monoclinic Cu2HgSnTe3S [Cm] was studied in r2SCAN+rVV10, where its bulk modulus K equals 56 GPa. C<sub>16</sub>H<sub>28</sub>Co<sub>2</sub>N<sub>2</sub>O<sub>22</sub>P<sub>4</sub> [P-1] was studied in r2SCAN+rVV10, where its bulk modulus K equals 27 GPa. SrMg<sub>2</sub>AuZn [I4mm] was studied in r2SCAN meta-GGA, where its bulk modulus K equals 48 GPa. Within r2SCAN+rVV10, TiBi<sub>4</sub> [P4/mcc] is found to have a bulk modulus K of 36 GPa. Within r2SCAN meta-GGA, Sc4NiAu2Zn [R-3m] is found to have a bulk modulus K of 107 GPa. Within r2SCAN meta-GGA, AuCu3-type LaPd<sub>3</sub> is found to have a bulk modulus K of 119 GPa. Ti<sub>4</sub>IrIn [C2/m] was studied in r2SCAN meta-GGA, where its bulk modulus K equals 146 GPa. Ti3IrAl2N [Fd-3m] was studied in r2SCAN meta-GGA, where its bulk modulus K equals 196 GPa.